Simulation summary

Task: estimate the MS0 result for a $\mathrm{V_{As}}$[0] center (site 3 of 4) in Al$_{5}$InP$_{2}$As$_{4}$ [P1, No. 1] (24-atom cell) (remark: doubtful: the moment doesn't fit the electron count, so bands are partly filled on this k-mesh).
Answer: cell spin magnetic moment 0.888 μB and maximum local spin moment 0.069 μB

Q: What does r2SCAN+rVV10 give for a $\mathrm{Ti_{La}}$ center in A-lanthanum sesquioxide (1 in 18)?
A: The cell spin magnetic moment is 1 μB.

Task: estimate the DFT (r2SCAN) result for a $\mathrm{V_{Cr}}$[0] center in AlCrTaC [P$\bar{6}$m2, No. 187] (32-atom cell) (remark: doubtful).
Answer: cell spin magnetic moment 8.438 μB

Q: What does hybrid DFT (HSE06) give for a $\mathrm{Cu_{Pb}}$ center in beta-plumbic oxide [P4$_{2}$/mnm, No. 136] (1 in 8) (remark: doubtful: a missing or small moment may come from starting with too little spin, or none)?
A: The cell spin magnetic moment is 0.000 μB and the maximum local spin moment is 0.000 μB.

Task: estimate the DFT (LDA) result for a $\mathrm{Au_{Ge}}$ center in α-PbO2-type germanium(IV) oxide (1 in 16).
Answer: cell spin magnetic moment 1 μB and maximum local spin moment 0.396 μB

Q: What does DFT (PBEsol) give for a $\mathrm{V_{S}}$[0] center (next to 4 Ca and 2 Sr) in CaSr$_{4}$S$_{5}$ [I4/mmm, No. 139] (30-atom cell) (remark: doubtful)?
A: The cell spin magnetic moment is 0.176 μB and the maximum local spin moment is 0.007 μB.

Q: What does DFT (PBEsol) give for a $\mathrm{Cr_{Nb}}$ center in double perovskite strontium aluminum niobate (1 in 4)?
A: The cell spin magnetic moment is 1 μB and the maximum local spin moment is 0.921 μB.

Q: What does hybrid DFT (HSE06) give for a $\mathrm{Cd_{Te}}$[0] center (site 1 of 5) in Cd$_{5}$MgSTe$_{5}$ [P3m1, No. 156] (36-atom cell) (remark: doubtful)?
A: The cell spin magnetic moment is 2 μB.